trigonal InGa2Al3N6 (P3m1), neutral vacant Al site (Vac_Al) (site 3 of 3), 36-atom supercell / PBEsol (remark: doubtful: the moment doesn't fit the electron count, so bands are partly filled on this k-mesh) / net μ_spin per cell 2.362 Bohr magnetons / maximum site-projected spin moment 0.418 Bohr magnetons
kyanite (Al2SiO5), neutral vacant Al site (Vac_Al) (site 3 of 4), 32-atom supercell / PBEsol / net μ_spin per cell 3 Bohr magnetons / maximum site-projected spin moment 0.394 Bohr magnetons
Bi2InSbS2Te4, neutral Bi-on-S antisite defect (Bi_S) (next to 3 Bi, 2 In and 1 Sb) in a sheet, 20-atom supercell / LAK (remark: doubtful) / net μ_spin per cell 0.146 Bohr magnetons / maximum site-projected spin moment 0.032 Bohr magnetons
rhombohedral ordered SnS1.25Se0.75 (R3m), substitutional Ga on the Sn site (Ga_Sn) (next to 4 S and 2 Se), with 12.5% gallium / PBEsol (remark: doubtful) / net μ_spin per cell 0.917 Bohr magnetons / maximum site-projected spin moment 0.115 Bohr magnetons
tetragonal ScSi2NbO8 (I-4m2), substitutional Ga on the Si site (Ga_Si) (site 2 of 2), on 1 of 6 sublattice sites / optB88-vdW (remark: doubtful: the moment doesn't fit the electron count, so bands are partly filled on this k-mesh) / net μ_spin per cell 0.594 Bohr magnetons / maximum site-projected spin moment 0.043 Bohr magnetons
triclinic GaAlO3 (P1), neutral vacant Al site (Vac_Al) (4-fold site), 30-atom supercell / PBEsol / net μ_spin per cell 2.999 Bohr magnetons / maximum site-projected spin moment 0.547 Bohr magnetons
tetragonal Na6PbO5 (I4mm), substitutional Cd on the Na site (Cd_Na) (4-fold site), with 16.7% cadmium / RPBE (remark: doubtful) / net μ_spin per cell 0.405 Bohr magnetons / maximum site-projected spin moment 0.088 Bohr magnetons
trigonal SnSi5 (P31m), neutral vacant Si site (Vac_Si) (site 5 of 5), 36-atom supercell / PW91 (remark: doubtful) / net μ_spin per cell 0.250 Bohr magnetons / maximum site-projected spin moment 0.035 Bohr magnetons
2H delafossite copper indium oxide, neutral vacant Cu site (Vac_Cu), 32-atom supercell / PBEsol (remark: doubtful) / net μ_spin per cell 0.352 Bohr magnetons / maximum site-projected spin moment 0.121 Bohr magnetons
monoclinic ordered Ge0.5Si0.5O2 (C2), substitutional N on the O site (N_O) (site 2 of 5), with 12.5% nitrogen / PBE+D3 / net μ_spin per cell 1 Bohr magnetons / maximum site-projected spin moment 0.689 Bohr magnetons
monoclinic Ti3VO8 (Pm), neutral vacant Ti site (Va_Ti) (site 1 of 3), 24-atom supercell / PBE / net μ_spin per cell 1.999 Bohr magnetons
Sn4Ge9Si3 (P3m1), In substituting for Sn (site 1 of 4), 25% In / PBE+D3(BJ) (remark: doubtful) / net μ_spin per cell 0.347 Bohr magnetons / maximum site-projected spin moment 0.083 Bohr magnetons
Sc2Ge2S5 (P-3m1), Zr substituting for Sc, 1 in 8 / optB88-vdW (remark: doubtful: the moment doesn't fit the electron count, so bands are partly filled on this k-mesh) / net μ_spin per cell 0.887 Bohr magnetons / maximum site-projected spin moment 0.288 Bohr magnetons
β-silicon nitride, substitutional C on the N site (C_N) (site 1 of 2), on 1 of 16 sublattice sites / PBEsol / net μ_spin per cell 1 Bohr magnetons / maximum site-projected spin moment 0.221 Bohr magnetons
tetragonal Ti5SiN8 (I-4), neutral interstitial Li atom (Li_i), 28-atom supercell / PBEsol (remark: doubtful) / net μ_spin per cell 0.114 Bohr magnetons / maximum site-projected spin moment 0.019 Bohr magnetons
tetragonal HfSnGe2O8 (I-4), substitutional Sb on the Ge site (Sb_Ge) (site 1 of 2), on 1 of 8 sublattice sites / r2SCAN / net μ_spin per cell 0.926 Bohr magnetons / maximum site-projected spin moment 0.246 Bohr magnetons
Sc3InN4 (Pm-3m), neutral N vacancy (next to 6 Sc), 32-atom cell / r2SCAN (remark: doubtful) / net μ_spin per cell 0.322 Bohr magnetons / maximum site-projected spin moment 0.023 Bohr magnetons
cubic BZO, substitutional vanadium on the Zr site, on 1 of 8 sublattice sites / PBE / net μ_spin per cell 0.999 Bohr magnetons / maximum site-projected spin moment 0.932 Bohr magnetons
hexagonal tungsten sulfoselenide (P-6m2), neutral Se-on-W antisite defect (Se_W) (next to 3 S and 3 Se), 36-atom supercell / PBE+D3(BJ) (remark: doubtful) / net μ_spin per cell 0.404 Bohr magnetons / maximum site-projected spin moment 0.114 Bohr magnetons
orthorhombic ordered In0.2Ga0.8P (Imm2), neutral vacant Ga site (Vac_Ga) (site 1 of 2), 30-atom supercell / PBE / net μ_spin per cell 1.088 Bohr magnetons / maximum site-projected spin moment 0.147 Bohr magnetons
monoclinic CaMgH4 (P2_1/m), neutral vacant H site (Vac_H) (site 3 of 4), 24-atom supercell / r2SCAN / net μ_spin per cell 1 Bohr magnetons / maximum site-projected spin moment 0.059 Bohr magnetons
orthorhombic ordered Ge1.5Si1.5N4 (Imm2), substitutional B on the Ge site (B_Ge) (6-fold site), on 1 of 6 sublattice sites / PBE0 / net μ_spin per cell 1 Bohr magnetons / maximum site-projected spin moment 0.223 Bohr magnetons
RbBF4 (Cmcm), neutral F vacancy (site 2 of 2), 36-atom cell / r2SCAN / net μ_spin per cell 1 Bohr magnetons / maximum site-projected spin moment 0.134 Bohr magnetons
thenardite (Na2SO4) (Fddd), Cl substituting for O, 1 in 16 / LDA / net μ_spin per cell 1 Bohr magnetons / maximum site-projected spin moment 0.381 Bohr magnetons